{"compound": "*SiBr3Cl → *SiBr3 + *Cl on Mo3Si(110) (Si-terminated)", "method": "harmonic transition-state theory on optB88-vdW//rev-vdW-DF2", "remark": "the same calculation in rev-vdW-DF2 missed its lab check on barriers; DFT didn't follow the whole path", "log₁₀ of the forward rate constant kf (s⁻¹) at 200 °C": 10.2, "log₁₀ of the forward rate constant kf (s⁻¹) at 300 °C": 10.6, "log₁₀ of the forward rate constant kf (s⁻¹) at 400 °C": 10.8, "log₁₀(k_−1/s⁻¹), reverse step, per site with θ = 1 for each reacting adsorbate, T = 300 °C": -1.6, "log10 of the reactive sticking probability at 300 °C": -0.7}
{"compound": "the reaction Mo(PF3)6* → Mo(PF3)5* + PF3* on Si-terminated tetragonal MoSi2(112) precovered with 15.7 Si per nm²", "system": "1.65 nm² cell", "method": "harmonic transition-state theory on rev-vdW-DF2", "remark": "this method missed its lab check on clean surfaces' barriers; the surface itself rearranges; the layer rearranges into a lower form than its reference; the search may have missed a lower arrangement of the layer; the layer is metastable", "log₁₀ of the forward rate constant kf (s⁻¹) at 200 °C": 2.9, "log₁₀ of the forward rate constant kf (s⁻¹) at 300 °C": 4.7, "log₁₀ of the forward rate constant kf (s⁻¹) at 400 °C": 6.0, "log₁₀(k_−1/s⁻¹), reverse step, per site with θ = 1 for each reacting adsorbate, T = 300 °C": -0.5, "log10 of the reactive sticking probability at 300 °C": -5.2}
{"compound": "ligand dissociation step on Ru(0001) (SiHOC(CF3)(CHC(CF3)(O))* → hfac* + SiH*)", "system": "hfac: hexafluoroacetylacetonate", "method": "harmonic transition-state theory on r²SCAN+rVV10//rev-vdW-DF2", "remark": "the same calculation in rev-vdW-DF2 missed its lab check on barriers", "log₁₀ of the forward rate constant kf (s⁻¹) at 200 °C": 8.9, "log₁₀ of the forward rate constant kf (s⁻¹) at 300 °C": 9.6, "log₁₀ of the forward rate constant kf (s⁻¹) at 400 °C": 10.1, "log₁₀(k_−1/s⁻¹), reverse step, per site with θ = 1 for each reacting adsorbate, T = 300 °C": 7.9}
{"compound": "reaction Ir(EtCp)(chd)* → Ir(cyclo[C(CHCH3)CHCHCHCH])(chd)* + H* on Ir(111)", "system": "chd: 1,3-cyclohexadiene", "method": "harmonic transition-state theory on optB88-vdW//rev-vdW-DF2", "remark": "the same calculation in rev-vdW-DF2 missed its lab check on barriers", "log₁₀ of the forward rate constant kf (s⁻¹) at 200 °C": 6.8, "log₁₀ of the forward rate constant kf (s⁻¹) at 300 °C": 8.1, "log₁₀ of the forward rate constant kf (s⁻¹) at 400 °C": 9.0, "log₁₀(k_−1/s⁻¹), reverse step, per site with θ = 1 for each reacting adsorbate, T = 300 °C": -15.7, "log10 of the reactive sticking probability at 300 °C": 0.0}
{"compound": "the reaction Al(C2H5)2(Cp)* → Al(C2H5)2* + (Cp)* on Al/Co-terminated CoAl(110)", "method": "harmonic transition-state theory on rev-vdW-DF2", "remark": "this method missed its lab check on barriers; the program warned about an electronic state; no saddle was found on the path", "log₁₀ of the forward rate constant kf (s⁻¹) at 200 °C": 9.2, "log₁₀ of the forward rate constant kf (s⁻¹) at 300 °C": 10.3, "log₁₀ of the forward rate constant kf (s⁻¹) at 400 °C": 11.1, "log₁₀(k_−1/s⁻¹), reverse step, per site with θ = 1 for each reacting adsorbate, T = 300 °C": 11.4, "log10 of the reactive sticking probability at 300 °C": 0.0}
{"compound": "surface step NH3* + F* ⟶ NH2* + HF* on Al3Ti(110) terminated by Al", "method": "harmonic transition-state theory on RPBE//rev-vdW-DF2", "remark": "a lower minimum lies just before the saddle", "log10 of the forward rate coefficient in s⁻¹ per surface site at 200 °C, for unit coverages of the reactants": -1.7, "log10 of the forward rate coefficient in s⁻¹ per surface site at 300 °C, for unit coverages of the reactants": 0.8, "log10 of the forward rate coefficient in s⁻¹ per surface site at 400 °C, for unit coverages of the reactants": 2.5}
{"compound": "reaction ScCp2* → Sc(cyclo[CCHCHCHCH])(Cp)* + H* on Al/Sc-terminated Al3Sc(111)", "method": "harmonic transition-state theory on RPBE//rev-vdW-DF2", "log₁₀ of the forward rate constant kf (s⁻¹) at 200 °C": 4.6, "log₁₀ of the forward rate constant kf (s⁻¹) at 300 °C": 6.1, "log₁₀ of the forward rate constant kf (s⁻¹) at 400 °C": 7.1, "log₁₀(k_−1/s⁻¹), reverse step, per site with θ = 1 for each reacting adsorbate, T = 300 °C": 2.7}
{"compound": "reaction Ni(tmeda)* → Ni(CH3N(CH2)CH2CH2N(CH3)CH3)* + H* on Al/Ni-terminated NiAl(110)", "system": "tmeda: tetramethylethylenediamine", "method": "harmonic transition-state theory on r²SCAN+rVV10//rev-vdW-DF2", "remark": "the same calculation in rev-vdW-DF2 missed its lab check on barriers; the barrier may be too low, as DFT didn't follow the whole path", "log₁₀ of the forward rate constant kf (s⁻¹) at 200 °C": 4.6, "log₁₀ of the forward rate constant kf (s⁻¹) at 300 °C": 6.1, "log₁₀ of the forward rate constant kf (s⁻¹) at 400 °C": 7.1, "log₁₀(k_−1/s⁻¹), reverse step, per site with θ = 1 for each reacting adsorbate, T = 300 °C": 8.7}
{"compound": "Cl loss from Ta(NH)Cl5* to give Ta(NH)Cl4* and Cl* on the N-terminated (10-11) facet of epsilon-TaN", "method": "harmonic transition-state theory on r²SCAN+rVV10//rev-vdW-DF2", "remark": "the same calculation in rev-vdW-DF2 missed its lab check on barriers", "log₁₀ of the forward rate constant kf (s⁻¹) at 200 °C": 12.0, "log₁₀ of the forward rate constant kf (s⁻¹) at 300 °C": 12.1, "log₁₀ of the forward rate constant kf (s⁻¹) at 400 °C": 12.1}
{"compound": "*SiHF3 → *SiHF2 + *F on NiSi2(111) (Si-terminated)", "method": "harmonic transition-state theory on r²SCAN+rVV10//rev-vdW-DF2", "remark": "the same calculation in rev-vdW-DF2 missed its lab check on barriers", "log₁₀ of the forward rate constant kf (s⁻¹) at 200 °C": 0.3, "log₁₀ of the forward rate constant kf (s⁻¹) at 300 °C": 2.2, "log₁₀ of the forward rate constant kf (s⁻¹) at 400 °C": 3.6, "log₁₀(k_−1/s⁻¹), reverse step, per site with θ = 1 for each reacting adsorbate, T = 300 °C": -2.2, "log10 of the reactive sticking probability at 300 °C": -11.2}
{"compound": "MoCl4* + B* -> MoCl3* + BCl* on Mo (321)", "method": "harmonic transition-state theory on optB88-vdW//rev-vdW-DF2", "remark": "the same calculation in rev-vdW-DF2 missed its lab check on barriers; a lower path, on which other bonds change too, may exist; a reactant or product has no intact minimum", "log10 of the forward rate coefficient in s⁻¹ per surface site at 200 °C, for unit coverages of the reactants": 0.9, "log10 of the forward rate coefficient in s⁻¹ per surface site at 300 °C, for unit coverages of the reactants": 2.9, "log10 of the forward rate coefficient in s⁻¹ per surface site at 400 °C, for unit coverages of the reactants": 4.3}
{"compound": "elementary step CHNCHC* → CCHNC* + H* at the Co/Si-terminated (100) surface of CoSi", "method": "harmonic transition-state theory on RPBE//rev-vdW-DF2", "log₁₀ of the forward rate constant kf (s⁻¹) at 200 °C": 5.8, "log₁₀ of the forward rate constant kf (s⁻¹) at 300 °C": 7.3, "log₁₀ of the forward rate constant kf (s⁻¹) at 400 °C": 8.3, "log₁₀(k_−1/s⁻¹), reverse step, per site with θ = 1 for each reacting adsorbate, T = 300 °C": 8.4}
{"compound": "reaction Hhfac* → hfac* + H* on Rh(111)", "system": "Hhfac: hexafluoroacetylacetone (enol), hfac: hexafluoroacetylacetonate", "method": "harmonic transition-state theory on rev-vdW-DF2", "remark": "this method missed its lab check on barriers", "log₁₀ of the forward rate constant kf (s⁻¹) at 200 °C": 6.0, "log₁₀ of the forward rate constant kf (s⁻¹) at 300 °C": 7.3, "log₁₀ of the forward rate constant kf (s⁻¹) at 400 °C": 8.2, "log₁₀(k_−1/s⁻¹), reverse step, per site with θ = 1 for each reacting adsorbate, T = 300 °C": 5.3, "log10 of the reactive sticking probability at 300 °C": 0.0}
{"compound": "splitting of chemisorbed or physisorbed CHCHCHCHCHCHCHC into CHCHCHCH* + CHCHCHC* on aluminum-terminated θ-CuAl2(001)", "method": "harmonic transition-state theory on RPBE//rev-vdW-DF2", "log₁₀ of the forward rate constant kf (s⁻¹) at 200 °C": -1.8, "log₁₀ of the forward rate constant kf (s⁻¹) at 300 °C": 0.9, "log₁₀ of the forward rate constant kf (s⁻¹) at 400 °C": 2.8, "log₁₀(k_−1/s⁻¹), reverse step, per site with θ = 1 for each reacting adsorbate, T = 300 °C": 5.0}
{"compound": "SiCl3N(CH3)2 dissociation into N(CH3)2 and SiCl3 on the Si-terminated (011) surface of MnP-type RhSi (lattice axes b < a < c)", "method": "harmonic transition-state theory on RPBE//rev-vdW-DF2", "remark": "further bonds break past the saddle; the reactant is unbound in this method, so this means little", "log₁₀ of the forward rate constant kf (s⁻¹) at 200 °C": 4.7, "log₁₀ of the forward rate constant kf (s⁻¹) at 300 °C": 6.0, "log₁₀ of the forward rate constant kf (s⁻¹) at 400 °C": 7.0}
{"compound": "the reaction SiCl4* → SiCl3* + Cl* on Si-terminated C54-TiSi2(111) precovered with 8.8 Si per nm²", "system": "1.36 nm² cell", "method": "harmonic transition-state theory on RPBE//rev-vdW-DF2", "remark": "DFT didn't follow the whole path; the reactant is unbound in this method, so this means little", "log₁₀ of the forward rate constant kf (s⁻¹) at 200 °C": 1.6, "log₁₀ of the forward rate constant kf (s⁻¹) at 300 °C": 3.4, "log₁₀ of the forward rate constant kf (s⁻¹) at 400 °C": 4.7}
{"compound": "elementary step AlH(CH3)2F* → AlH(CH3)2* + F* at the Al/Ir-terminated (110) surface of IrAl", "method": "harmonic transition-state theory on RPBE//rev-vdW-DF2", "remark": "a bond is so stretched that an adsorbate may be little more than its pieces", "log₁₀ of the forward rate constant kf (s⁻¹) at 200 °C": 4.2, "log₁₀ of the forward rate constant kf (s⁻¹) at 300 °C": 5.9, "log₁₀ of the forward rate constant kf (s⁻¹) at 400 °C": 7.1, "log₁₀(k_−1/s⁻¹), reverse step, per site with θ = 1 for each reacting adsorbate, T = 300 °C": 9.6}
{"compound": "reaction Ti(N(CH3)2)2(Cp)* → Ti(N(CH3)2)(Cp)* + N(CH3)2* on N/Ti-terminated TiN(100)", "method": "harmonic transition-state theory on RPBE//rev-vdW-DF2", "log₁₀ of the forward rate constant kf (s⁻¹) at 200 °C": 3.8, "log₁₀ of the forward rate constant kf (s⁻¹) at 300 °C": 5.5, "log₁₀ of the forward rate constant kf (s⁻¹) at 400 °C": 6.8, "log₁₀(k_−1/s⁻¹), reverse step, per site with θ = 1 for each reacting adsorbate, T = 300 °C": 3.1}
{"compound": "splitting of surface-bound BI into adsorbed boron and iodine atoms on Cu(111)", "method": "harmonic transition-state theory on RPBE//rev-vdW-DF2", "log₁₀ of the forward rate constant kf (s⁻¹) at 200 °C": 1.9, "log₁₀ of the forward rate constant kf (s⁻¹) at 300 °C": 3.7, "log₁₀ of the forward rate constant kf (s⁻¹) at 400 °C": 5.0, "log₁₀(k_−1/s⁻¹), reverse step, per site with θ = 1 for each reacting adsorbate, T = 300 °C": 9.2}
{"compound": "dissociation of adsorbed CH3CH2CH into adsorbed CH3CH2C and an adsorbed H atom on Ni-terminated δ-Ni2Si(100) (axes b < a < c)", "method": "harmonic transition-state theory on r²SCAN+rVV10//rev-vdW-DF2", "remark": "the same calculation in rev-vdW-DF2 missed its lab check on barriers", "log₁₀ of the forward rate constant kf (s⁻¹) at 200 °C": 7.3, "log₁₀ of the forward rate constant kf (s⁻¹) at 300 °C": 8.3, "log₁₀ of the forward rate constant kf (s⁻¹) at 400 °C": 9.0, "log₁₀(k_−1/s⁻¹), reverse step, per site with θ = 1 for each reacting adsorbate, T = 300 °C": 7.7}
{"compound": "AlCl4(ads) → AlCl3(ads) + Cl(ads) on Al-terminated γ-TiAl(110)", "method": "harmonic transition-state theory on r²SCAN+rVV10//rev-vdW-DF2", "remark": "the same calculation in rev-vdW-DF2 missed its lab check on barriers; the slab's lower magnetic state isn't used", "log₁₀ of the forward rate constant kf (s⁻¹) at 200 °C": 12.0, "log₁₀ of the forward rate constant kf (s⁻¹) at 300 °C": 12.1, "log₁₀ of the forward rate constant kf (s⁻¹) at 400 °C": 12.1, "log₁₀(k_−1/s⁻¹), reverse step, per site with θ = 1 for each reacting adsorbate, T = 300 °C": 9.4}
{"compound": "elementary step CH3CHC* → CH2CHC* + H* at the Ni/Si-terminated (111) surface of NiSi", "method": "harmonic transition-state theory on optB88-vdW//rev-vdW-DF2", "remark": "the same calculation in rev-vdW-DF2 missed its lab check on barriers", "log₁₀ of the forward rate constant kf (s⁻¹) at 200 °C": 1.6, "log₁₀ of the forward rate constant kf (s⁻¹) at 300 °C": 3.6, "log₁₀ of the forward rate constant kf (s⁻¹) at 400 °C": 5.0, "log₁₀(k_−1/s⁻¹), reverse step, per site with θ = 1 for each reacting adsorbate, T = 300 °C": 2.8}
{"compound": "CH3C(C)CH3* + O* -> CH3C(C)CH2* + OH* on W (110)", "method": "harmonic transition-state theory on rev-vdW-DF2", "remark": "this method missed its lab check on barriers", "log10 of the forward rate coefficient in s⁻¹ per surface site at 200 °C, for unit coverages of the reactants": 0.5, "log10 of the forward rate coefficient in s⁻¹ per surface site at 300 °C, for unit coverages of the reactants": 2.7, "log10 of the forward rate coefficient in s⁻¹ per surface site at 400 °C, for unit coverages of the reactants": 4.3, "log₁₀(k_−1/s⁻¹), reverse step, per site with θ = 1 for each reacting adsorbate, T = 300 °C": 8.3}
{"compound": "C2H4* → CH2CH* + H* on Co(0001)", "method": "harmonic transition-state theory on rev-vdW-DF2", "remark": "this method missed its lab check on barriers", "log₁₀ of the forward rate constant kf (s⁻¹) at 200 °C": 8.7, "log₁₀ of the forward rate constant kf (s⁻¹) at 300 °C": 9.5, "log₁₀ of the forward rate constant kf (s⁻¹) at 400 °C": 10.0, "log₁₀(k_−1/s⁻¹), reverse step, per site with θ = 1 for each reacting adsorbate, T = 300 °C": 8.8, "log10 of the reactive sticking probability at 300 °C": 0.0}
{"compound": "SiBr2Cl2(ads) → SiBr2Cl(ads) + Cl(ads) on Si-terminated tetragonal WSi2(112)", "method": "harmonic transition-state theory on rev-vdW-DF2", "remark": "this method missed its lab check on barriers; a lower path, on which other bonds change too, may exist", "log₁₀ of the forward rate constant kf (s⁻¹) at 200 °C": 6.8, "log₁₀ of the forward rate constant kf (s⁻¹) at 300 °C": 8.0, "log₁₀ of the forward rate constant kf (s⁻¹) at 400 °C": 8.8, "log₁₀(k_−1/s⁻¹), reverse step, per site with θ = 1 for each reacting adsorbate, T = 300 °C": -6.1, "log10 of the reactive sticking probability at 300 °C": -5.1}